With GGA-PBEsol, we obtain for the band of the umbrella of CH3 bonded to O (2 modes per cell) at the reacting site after the step O-H* + SiPh(OMe)3 → O-SiPh(OMe)2* + MeOH on amorphous SiO$_2$ surface model (OH coverage = 4.1 nm⁻²) (lateral cell size 1.5 nm²) (remark: not checked against measurements; one small patch, and a learned potential made the glass; the product may have lower forms) an infrared intensity per cell for polarization perpendicular to the surface of 2.8 km/mol.
With HSE06 hybrid DFT, we obtain for F on O's site in cubic Sc2O3 (Ia-3) (remark: a charge may not be stable; the host's gap may be too narrow; this method missed its lab check) a (+/0) donor level above the valence band of 5.38 eV, a (+/0) donor level below the conduction band of 0.33 eV, a (0/−) acceptor level above the valence band of 5.52 eV and a (0/−) acceptor level below the conduction band of 0.20 eV.
With r2SCAN+rVV10, we obtain for lone Sn atom on substrate-free pristine single-layer graphene (transition-state structure for through-plane migration across the sheet) a distance from the sheet's mid-plane of 0.33 angstrom, a Bader charge of Sn of 1.60 e, a site-projected moment of Sn (Hirshfeld scheme) of 0.21 Bohr magnetons, a total magnetisation of 2 Bohr magnetons, a shortest Sn–C distance d$_{min}$ of 2.00 angstrom and a deformation energy of the sheet of 14.53 eV.
With scalar-relativistic r2SCAN, we obtain for a pair of neutral Zn and Mo atoms in vacuum (lowest of the calculated electronic states) an energy spacing of the two most stable electronic configurations identified at an interatomic distance of 1.4 Å of 0.23 eV, an energy spacing of the two most stable electronic configurations identified at an interatomic distance of 1.5 Å of 0.16 eV, an energy spacing of the two most stable electronic configurations identified at an interatomic distance of 1.6 Å of 0.50 eV, an energy spacing of the two most stable electronic configurations identified at an interatomic distance of 1.8 Å of 0.07 eV and an energy spacing of the two most stable electronic configurations identified at an interatomic distance of 2 Å of 0.58 eV.